DFT results

| crystal | symmetry | system | theory | remark | electron affinity χ [eV] | experimental value |
|---|---|---|---|---|---|---|
| lithium chloride (LiCl) | - | (110) slab, roughly 7 Å in thickness, outermost Li sites occupied by Ag | DFT-PBEsol | - | 4.10 | - |
| AuCrO2(11-20) surface | No. 166 | 9.1 Å thick film | DFT-PBE | - | 4.02 | - |
| protactinium tetrabromide (PaBr4) | No. 141 | (101)-oriented surface, 5.9 Å thick film | HSEsol | - | 3.99 | - |
| SiO2 | Cc | (010) surface, 4.4 Å film | DFT-PBEsol | - | 2.87 | SiO2 (amorphous): electron affinity = 0.9 eV (300 K, approximate) |
| MgSSeZn(11-20) surface | No. 160 | 10.0 Å thick film | PBE+D3(BJ) | - | 3.30 | - |
| CdMgSSe(11-20) surface | No. 156 | 4.2 Å thick film | HSE06@PBE | - | 3.32 | - |
| GeSb2Se4 | - | neutral Se vacancy (site 2 of 4) in a sheet, 28-atom cell | DFT (LDA) | doubtful | 4.92 | - |
| yttrium oxyiodide (YOI) | No. 129 | two-dimensional crystal, 2-layer slab | DFT (LDA) | - | 3.04 | - |